Crystal; Case; Functional; Remark; d_avg of the bonds involved in the stretching mode [Å]
otherwise hydrogen-terminated Si(110) surface; band of the Si-H stretch of SiH bonded to Ge and two Si (one mode per cell) at the reacting site after the step Cl* + H* → HCl(g) (at two bonded surface atoms (Si-Cl and Ge-H)), 1.3 nm² supercell; rev-vdW-DF2; the product may have lower forms; 1.511
NH₂/H-terminated AlN(101̄0) (one NH₂ on each surface Al, one H on each surface N); "band of the N-C stretch of CH3 bonded to N (the 3rd highest in wavenumber of 3 such; 2 modes per cell) at the reacting site after the step N-H* + Hf(NEtMe)4 → N-Hf(NEtMe)3* + HNEtMe, 0.9 nm² supercell"; rev-vdW-DF2; the product may have lower forms; 1.463